Crystal, Space group, System, Method, Remark, Result
RhAl, Pm3̄m, "gallium impurity atoms dissolved, rich limits set by the pure elements or spontaneous vacancies, ignoring other compounds", RPBE on r²SCAN geometries, the same calculation in r2SCAN missed its lab check, "equilibrium activation energy of diffusion by Al vacancies, from its most stable site (Rh-rich) 1.84 eV; equilibrium activation energy of diffusion by Al vacancies, from its most stable site (Al-rich) 3.43 eV"
a-In–Ga–Zn–O with cation ratio In:Ga:Zn = 1:1:4, -, "O atom (neighbours Ga at 1.83 Å (which has 4 O), Zn at 1.93 Å (4 O), Zn at 1.94 Å (4 O)), defect-free, quenched sample 5, 1 eV broadening, energy scale calibrated to ZnO's measured peak", LAK with a full core hole on r²SCAN geometries, such values missed their lab check; a learned potential made the glass, onset of the O K-edge absorption (where the cross-section reaches 0.25 Mb) 532.10 eV; centroid of the O K-edge absorption (over 528 to 548 eV) 538.68 eV; peak energy of the O K-edge absorption (1st of 3 peaks) 534.9 eV; peak energy of the O K-edge absorption (2nd of 3 peaks) 540.7 eV; peak energy of the O K-edge absorption (3rd of 3 peaks) 547.3 eV
"hydroxylated monoclinic HfO2(-111), with 2.3 terminal OH and 2.3 bridging OH per nm²", -, "reaction O-H* + O-SiCl3* → (O)2SiCl2* + HCl (later ligand exchange; following O-H* + SiCl4 → O-SiCl3* + HCl; the grafted Si is bonded to two O of the surface), 1.31 nm² cell", r²SCAN+rVV10, this method missed its lab check on barriers; other bonds change too; the forward barrier counts from a state in which a bond has already changed; the saddle may be that of another motion, activation barrier (from an intermediate) 1.29 eV; reverse barrier (from an intermediate) 0.52 eV
Ni(acac) adsorbed on Al-terminated NiAl(100), -, acac: acetylacetonate, r²SCAN+rVV10//rev-vdW-DF2, the same calculation in rev-vdW-DF2 missed its lab check, "formation energy (against Ni(s), CH4(g), H2O(g) and H2(g)) 2.53 eV"